DFT results

DFT-r2SCAN predicts that Al3La3Ni2 (#63) has a lightness in the CIE L*a*b* color space of 81, a CIELAB red-green coordinate a* of -1, a yellowness (b*) of 2 and a chroma in the CIE L*a*b* colour space of 3.

DFT-r2SCAN gives BrCu6O8Y (#225) a principal EFG component Vzz at the Y site of 0.95 ×10²¹ V/m², a η of the EFG at Y of 0.87, a principal EFG component Vzz at the Cu site of -6.97 ×10²¹ V/m², a η of the EFG at Cu of 0.15, an absolute value of the nuclear quadrupole coupling constant of copper of 37.1 MHz and a Cu NQR frequency ν_NQR (highest line) of 18.6 MHz.

DFT-r2SCAN gives AlIr2Mn (#123) a principal EFG component Vzz at the Mn site of 0.98 ×10²¹ V/m², a η of the EFG at Mn of 0.22, an absolute value of the nuclear quadrupole coupling constant of manganese of 7.83 MHz, a Mn NQR frequency ν_NQR (highest line) of 2.33 MHz, a principal EFG component Vzz at the Al site of -0.49 ×10²¹ V/m² and a η of the EFG at Al of 0.09.

DFT-HSE06 gives Br8CaMnSn2 (#10) a calculated bandgap energy of 3.26 eV.

DFT-r2SCAN gives Ta2Cr4C3As3 (C2/c) a principal EFG component Vzz at the Ta site of -2.99 ×10²¹ V/m², a η of the EFG at Ta of 0.29, an absolute value of the nuclear quadrupole coupling constant of tantalum of 229 MHz and a Ta NQR frequency ν_NQR (highest line) of 48.7 MHz.

DFT-r2SCAN gives Cu3NiS4 (#121) a resistivity × MFP, worst axis of 15.0 ×10⁻¹⁶ Ω m² and a spin polarisation of the current of 57 %.

DFT-r2SCAN predicts that LiAg2PS4 (I-4) has an energy above hull (E_hull) of 9 meV atom⁻¹, a cohesive energy per atom of 3.35 eV/atom and a crystallographic density Dx of 3.82 g/cm^3.

r²SCAN+U gives NiRhO4 (I41md) a wavelength of the dip in reflectivity of 460 nm and a reflectivity at the dip of 22 %.